DFT results

crystal & case & theory & Mayer bond order for the additional inter-reactant H-B bond & net Hirshfeld charge on the first reactant moiety [e] & spin density summed over the first reactant's atoms \\
\hline
pre-reactive complex for gas-phase ligand exchange between MoH2Cl2 and BH3 to form MoH3Cl and BH2Cl & total spin 1 & ωB97X-D3(BJ) & 0.65 & 0.13 & 1.89 \\